Computed values

Al$_{3}$NO$_{6}$Sm$_{2}$ (P-42$_{1}$m) | r²SCAN | shear modulus 55 GPa | modulus of elasticity 146 GPa
RuSiSr$_{4}$ (P4/nmm) | PBEsol | shear modulus 15 GPa | modulus of elasticity 36 GPa